Computed values

compound; system; theory; remark; initial-state zinc 1s core-electron binding energy minus its mean value in the film without defects [eV]; Zn 1s binding energy shift in the initial-state approximation, relative to the same atom without the defect [eV]
a-InGaZnO4 model prepared by cooling at 3 K/ps; "Zn atom (neighbours O at 1.96, 1.96, 2.00, 2.14 and 2.34 Å; nearest metal Ga at 2.80 Å; 3.02 Å from the defect) at interstitial H (charge +1; as a hydroxyl; nearest metals Zn at 2.4 Å, In at 2.7 Å, Zn at 2.9 Å, Ga at 3.0 Å and Zn at 3.0 Å)"; DFT-r2SCAN; "not checked against measurements; a learned potential made the glass; includes a lasting rearrangement of the glass; without the cell's charged background, about 0.2 eV higher per unit of positive charge; with the core hole its sign may differ"; -0.15; -0.38